compound	system	theory	remark	shortest edge of the pseudocubic cell [Å]	middle edge of the pseudocubic cell [Å]	longest edge of the pseudocubic cell [Å]
P42/nmc tetragonal HfO2, Gd on 6.25% of cation sites, compensating O vacancies on 1.56% of O sites	+3% biaxial strain relative to the polar phase's (001) plane, lowest-energy orientation for this phase, one Hf30Gd2O63 SQS cell	LDA	not checked against measurements; the tetragonal cell is distorted, and is tetragonal only on average	5.005	5.145	5.355
Y/Ge co-doped Hf0.5Zr0.5O2 (12.5/6.25 cat.%, antipolar o-phase, Pbca) with 3.12% of its O sites vacant for charge balance	0 GPa, Hf13Zr13Y4Ge2O62 quasirandom supercell, single configuration	LDA	not checked against measurements	4.999	5.056	5.191
non-polar orthorhombic (Pbcn) HfO2 with Y on 6.25% of the cation sites and compensating vacancies on 1.56% of the O sites, with the dopants filling adjacent cation planes in turn, normal to the polar phase's b axis	Hf30Y2O63 cell at its equilibrium lattice parameters	PBEsol	-	4.940	5.215	5.712
ZrO2:In (6.25 cat%) in the monoclinic P21/c phase with compensating V_O on 1.56% of sites	-2% biaxial strain relative to the polar phase's (001) plane, lowest-energy orientation for this phase, one Zr30In2O63 SQS cell	r2SCAN+rVV10	not checked against measurements	4.968	5.164	5.378
P42/nmc tetragonal Hf0.5Zr0.5O2, Sr on 3.12% of cation sites, compensating O vacancies on 1.56% of O sites	-1% biaxial strain relative to the polar phase's (111) plane, lowest-energy orientation for this phase, one Zr16Hf15SrO63 SQS cell	r2SCAN	not checked against measurements; the tetragonal cell is distorted, and is tetragonal only on average	5.110	5.115	5.187
polar orthorhombic (Pca21) HfO2 with Ti on 6.25% of the cation sites	-1% biaxial strain relative to the polar phase's (111) plane, lowest-energy orientation for this phase, one Hf30Ti2O64 SQS cell	r2SCAN+rVV10	not checked against measurements	4.978	5.010	5.198
baddeleyite-type (P21/c) ZrO2 with Ge substituting 6.25% of the cations and uncompensated vacancies on 3.12% of the O sites	0 GPa, Zr30Ge2O62 quasirandom supercell, single configuration	HSE06	not checked against measurements	5.149	5.189	5.336
Hf0.5Zr0.5O2:Fe (6.25 cat%) in the monoclinic P21/c phase with compensating V_O on 1.56% of sites	0 GPa, Hf15Zr15Fe2O63 quasirandom supercell, single configuration	LDA	not checked against measurements	5.067	5.137	5.228